Calculated properties

the reaction RhH(PF3)4* → Rh(PF3)4* + H* on Rh(111) precovered with 1.9 PF3 per nm², 1.57 nm² cell | harmonic transition-state theory on r2SCAN+rVV10//rev-vdW-DF2 (remark: the same calculation in rev-vdW-DF2 missed its lab check on clean surfaces' barriers; the slab's lower magnetic state isn't used; may be too fast, as any rise to the separated fragments isn't counted) | 200 °C forward rate constant, log10(k/s⁻¹): 12.1 | 300 °C forward rate constant, log10(k/s⁻¹): 12.3 | 400 °C forward rate constant, log10(k/s⁻¹): 12.4 | log10(reaction probability per collision from the gas) at 300 °C, site blocking by the layer ignored: 0.0
dissociation of adsorbed SiH₄ to adsorbed SiH₃ and H on Mo(321) with 1.8 preadsorbed acetylacetonate ligands per nm², 1.67 nm² cell, acac: acetylacetonate | harmonic transition-state theory on RPBE//rev-vdW-DF2 (remark: an adsorbed state may be short-lived; it may split as it lands; the layer has a lower arrangement that the search missed) | 200 °C forward rate constant, log10(k/s⁻¹): 12.7 | 300 °C forward rate constant, log10(k/s⁻¹): 12.8 | 400 °C forward rate constant, log10(k/s⁻¹): 12.8